We ran PW91 on Ag$_4$In (#68) (remark: doubtful: it includes the strain energy of another functional's geometry) and found that its ΔH$_f$ is 0.07 eV per atom.